Computed values

Calculations on Zr5AlPb2 in C2/c with HSE06 yield a density of states within about 0.4 eV of the Fermi level of 0.699 states/eV per atom. Calculations on Y2NiGe3 in P6/mmm with TM yield a density of states within about 0.4 eV of the Fermi level of 0.388 states/eV per atom.